Calculated properties

[hybrid DFT (HSE06)] cubic BN in F-43m, Ti dopant on a B site, charge 0, spin 1/2, about D2d symmetry, nucleus: Ti with 4 N at 1.85 Å, part of the defect and with the most spin (remark: transition-metal guests' couplings missed their lab check; much of the isotropic part may be the PAW potential's error; the orbital term is left out, and may be large): ⁴⁷Ti hyperfine matrix eigenvalue with the smallest absolute value = 17.4 MHz, ⁴⁷Ti hyperfine matrix eigenvalue with the second-largest absolute value = 17.4 MHz, ⁴⁷Ti principal hyperfine coupling constant (largest in magnitude) = 64.8 MHz, core contribution to A_iso(⁴⁷Ti) = 54.9 MHz
[hybrid DFT (HSE06)] AlN, Ti dopant on an Al site neighboring a Be dopant on an Al site, charge -1, spin 1/2, about Cs symmetry, nucleus: Ti with 5 N at 1.91 to 2.74 Å, part of the defect and with the most spin (remark: transition-metal guests' couplings missed their lab check; much of the isotropic part may be the PAW potential's error; the orbital term is left out, and may be large): ⁴⁷Ti hyperfine matrix eigenvalue with the smallest absolute value = 24.0 MHz, ⁴⁷Ti hyperfine matrix eigenvalue with the second-largest absolute value = 25.0 MHz, ⁴⁷Ti principal hyperfine coupling constant (largest in magnitude) = 72.5 MHz, core contribution to A_iso(⁴⁷Ti) = 55.1 MHz
[hybrid DFT (HSE06)] rutile (O2Ti), Fe dopant on a Ti site, charge -1, spin 5/2, about D2h symmetry, nucleus: Ti with 6 O at 1.92 to 2.00 Å, 2.96 Å from the atom with the most spin, mean of 2 alike (remark: hardly checked against measurements for such a metal): ⁴⁷Ti hyperfine matrix eigenvalue with the smallest absolute value = -0.30 MHz, ⁴⁷Ti hyperfine matrix eigenvalue with the second-largest absolute value = -0.35 MHz, ⁴⁷Ti principal hyperfine coupling constant (largest in magnitude) = -0.84 MHz, core contribution to A_iso(⁴⁷Ti) = -0.02 MHz